Simulation summary

At the r²SCAN+rVV10 level, vacancy-ordered double perovskite Cs₂ZrCl₆ shows a ρ_calc of 3.45 g/cm3, an E_hull (compound itself excluded from the hull) of -161 meV per atom and a cohesive energy Ec of 4.11 eV atom⁻¹. In the lab, Cs2ZrCl6 (Fm-3m) shows a density of 3.33 g/cm³ (cubic). According to r²SCAN, triclinic Li₁₁BiO₈ (P1̄) has a ρ_calc of 3.64 g/cm3, an E_hull (compound itself excluded from the hull) of 32 meV per atom and a cohesive energy Ec of 3.96 eV atom⁻¹. At the PBE level, monoclinic LuHfNbO₆ (Pc) shows a ρ_calc of 8.21 g/cm3, an E_hull (compound itself excluded from the hull) of 50 meV per atom and a cohesive energy Ec of 7.22 eV atom⁻¹. At the r²SCAN+rVV10 level, monoclinic Hg₂SO₄ (P2/c) shows a ρ_calc of 7.20 g/cm3, an E_hull (compound itself excluded from the hull) of -59 meV per atom and a cohesive energy Ec of 3.36 eV atom⁻¹.